Simulation summary

At the rev-vdW-DF2 level, the reaction Cu(P(CH3)3)(Cp)* → Cu(P(CH3)3)* + (Cp)* on Al-terminated θ-CuAl2(001) precovered with 21.9 Cu per nm² (1.83 nm² cell) (remark: this method missed its lab check on clean surfaces' barriers; an adsorbate's ring lies on the surface, and has nearly left its metal; it may split as it lands; the layer has a lower arrangement that the search missed; the saddle has no imaginary mode on a rigid slab; the layer is metastable) shows an activation barrier from the adsorbed reactant of 0.03 eV.

According to PBE0-D3(BJ)/SMD//B3LYP-D4, the aqueous cleavage of the Ta-O bond of TaO(OH)2-OTaO(OH)2 (a cluster model of Ta2O5) by HF2⁻ (6 further explicit waters, etchant at 1 mol/L, a path on which the metal first binds the new group) (remark: this method missed its lab check; the change with temperature is unreliable; rough, as its top isn't a saddle; the metal has fewer neighbors than in many solids, so may react far more easily than its film; the metal may hold too few waters; ωB97M-V's barriers on metals are below measured ones; forms with a further bridge, which can be much lower, were left out) has a log10 of the Eyring rate per bond in s⁻¹ (80 °C, 1 mol/L of etchant) of 4.3.

At the transition-state theory with Eckart tunneling on ωB97M-V//ωB97X-D3(BJ) level, the gas-phase protolysis SnHCl3 + H2 → SnH2Cl2 + HCl (remark: this method missed its lab check on rates) shows a log10 of the rate constant in cm³ molecule⁻¹ s⁻¹ (100 °C, high-pressure limit) of -37.7, a log10 of the rate constant in cm³ molecule⁻¹ s⁻¹ (200 °C, high-pressure limit) of -32.1, a log10 of the rate constant in cm³ molecule⁻¹ s⁻¹ (300 °C, high-pressure limit) of -28.5 and a log10 of the rate constant in cm³ molecule⁻¹ s⁻¹ (400 °C, high-pressure limit) of -25.9.

According to r2SCAN ΔSCF on HSE06 geometries, an O atom (bonded to 1 H at 0.97 Å and 3 Zr at 2.16 to 2.37 Å; bonded to the added H; 4.5 Å into the amorphous ZrO2 from the interface) at interstitial H (charge +1; 4.6 Å into the amorphous ZrO2 from the interface) in a stack of amorphous ZrO2 on amorphous SiO2 (remark: atoms' shifts narrowly missed their lab check; one small model of the interface) has a core-level O 1s binding-energy shift (relative to the same atom without the defect) of 2.38 eV.

At the LAK ΔSCF on r2SCAN geometries level, the metal atom (of those within 4 Å) whose 1s level changes most at interstitial H (charge +1) in indium gallium oxide (amorphous, 3 In per 1 Ga) (remark: not checked against measurements; a learned potential made the glass; some sites aren't minima in HSE06; some sites include a lasting rearrangement of the glass) shows a scatter (1σ) of the core-level Ga 2p binding-energy shift (over 8 sites where that is Ga) of 0.23 eV.

According to PBEsol on HSE06 geometries, the Cl(C)–F(i) pair in 4H-silicon carbide (4H polytype, charge -1, spin 1/2, on the hexagonal site of C, about C1 symmetry, nucleus: Si with 4 C at 1.88 to 1.90 Å and 1 Si at 2.64 Å, 2.64 Å from the atom with the most spin) has a net spin on the atom (in its Voronoi cell) of 0.044 electrons.

At the PBEsol ΔSCF on HSE06 geometries level, an O atom (bonded to 2 Si at 1.65 to 1.68 Å and 1 La at 2.48 Å; bonded to the added La; 0.6 Å into the amorphous SiO2 from the interface) at an O vacancy with 2 La in place of Hf and Zr beside it (charge 0; 0.8 Å into the orthorhombic Hf0.5Zr0.5O2 from the interface) in a stack of orthorhombic Hf0.5Zr0.5O2(100) film on an amorphous SiO2 substrate (remark: atoms' shifts narrowly missed their lab check; one small model of the interface; the alloy is an ordered stand-in; includes a wider rearrangement of the stack; atoms move off their sites; includes this model's interface dipole) shows a core-level O 1s binding-energy shift (relative to the mean line inside the orthorhombic Hf0.5Zr0.5O2 without the defect) of 2.36 eV, an initial-state part of the O 1s shift (relative to the mean line inside the orthorhombic Hf0.5Zr0.5O2 without the defect) of 1.16 eV and a final-state (screening) part of the O 1s shift (relative to the mean line inside the orthorhombic Hf0.5Zr0.5O2 without the defect) of 1.20 eV.

At the r2SCAN+rVV10//rev-vdW-DF2 level, the reaction ScCp2Cl* → Sc(cyclo[CCHCHCHCH])CpCl* + H* on Al/Sc-terminated Al3Sc(111) precovered with 2.5 (Cp) per nm² (2.03 nm² cell) (remark: the same calculation in rev-vdW-DF2 missed its lab check on clean surfaces' barriers; the surface itself rearranges) shows an energy of the transition state less that on the clean surface, both relative to the gas of 1.01 eV.

At the r2SCAN-D4//ωB97X-D3(BJ) level, the gas-phase dissociative ionization of the LaCl3–pyridine complex to LaCl3⁺, free neutral pyridine and 2 electrons (py: pyridine) (remark: not checked against measurements) shows a thermochemical threshold energy at 0 K of 11.21 eV.

According to DD-PBE0 on HSE06 geometries, the point defect Os(Mg) in magnesia (MgO) in Fm-3m (charge +1, spin 1/2, about D4h symmetry, nucleus: O with 6 Mg at 2.07 to 2.11 Å, 4.69 Å from the atom with the most spin, mean of 8 alike) has an isotropic ¹⁷O hyperfine coupling a of -0.50 MHz, an axial ¹⁷O hyperfine coupling b (A∥ = a + 2b) of -0.25 MHz, a quadrupole coupling eQVzz/h of ¹⁷O of -0.12 MHz and a net spin on the atom (in its Voronoi cell) of 0.001 electrons.

At the r2SCAN on HSE06 geometries level, the Al(Ga)–Mg(Ga) pair in wurtzite gallium(III) nitride in P63mc (charge 0, spin 1/2, about C1 symmetry, nucleus: Ga with 4 N at 1.91 to 1.96 Å, 1.91 Å from the atom with the most spin, the lower in isotropic coupling's size of 2 such) (remark: may not be the lowest state of this charge; not fully relaxed; the cell is far too small for this state; the isotropic part lacks core polarization; in a test radical the isotropic part was over 25% off the all-electron value) shows an isotropic ⁶⁹Ga hyperfine coupling a of -26.8 MHz and an axial ⁶⁹Ga hyperfine coupling b (A∥ = a + 2b) of 1.04 MHz.

According to rev-vdW-DF2, the reaction Ni(CH3N(CH3)CH2C(CH3)O)(dmap)* → Ni(dmap)* + CH3N(CH3)CH2C(CH3)O* on Al-terminated Ni2Al3(10-11) (dmap: 1-dimethylamino-2-propoxide) (remark: this method puts whole depositions too far uphill; a bond is so stretched that an adsorbate may be little more than its pieces) has a reaction energy (each species adsorbed separately) of -1.19 eV.

According to LDA on r2SCAN+rVV10 geometries, a short-circuited Mo(110)/Hf0.5Zr0.5O2(001)/Mo(110) capacitor with a polar Pca2_1 film (8 cation planes thick, ordered alloy, bcc Mo strained to fit the film, abrupt single-domain model, polarization counted from cubic fluorite, with Zn in place of all the outermost cations and 1 O removed for each outermost cation at its top interface) (remark: not checked against measurements) has a difference between the polarities in the two interfaces' mean electron barrier (polarized up minus down) of -0.20 eV and an energy difference between the polarities (polarized up minus down) of -0.70 J/m².

According to DFT-r2SCAN, an O atom (neighbours Zn at 1.97 Å (which has 4 O), In at 2.20 Å (3 O), In at 2.23 Å (6 O), In at 2.41 Å (6 O); 2.62 Å from the defect) at an O vacancy (charge 0; the missing O was bonded to 1 In and 2 Zn; nearest metals In at 1.3 Å, Zn at 1.7 Å, Zn at 2.7 Å, Zn at 2.8 Å and Zn at 3.2 Å) in In-Ga-Zn oxide (amorphous, 5:1:6 metal atomic ratio) (remark: such values missed their lab check; a learned potential made the glass; includes a lasting rearrangement of the glass; the sign means little, as η is near 1) has a quadrupole coupling C_Q of ¹⁷O of -0.79 MHz and a field-gradient asymmetry η of 0.85.

At the r2SCAN+rVV10 level, the band of the antisymmetric N-H stretch of weakly hydrogen-bonded NH2 bonded to N (one mode per cell) at the reacting site after the step O-MoCl4* + N2H4 → O-MoCl3(NHNH2)* + HCl (earlier: MoCl5 binds at O-H and loses Cl as HCl) on α-cristobalite SiO2(101) surface with 4.9 single silanol groups per nm² (1.6 nm² cell) (remark: not checked against measurements; the product may have lower forms) shows an infrared intensity (per cell, field normal to the surface) of 0.9 km/mol.

According to r2SCAN+rVV10, adsorbed Nb cluster of size n = 6 on Ti(0001) (unreacted with the surface) (remark: this method missed its lab check; the slab's magnetism may be an artefact) has an energy of the heaped or upright form less the flat-lying form of -0.31 eV.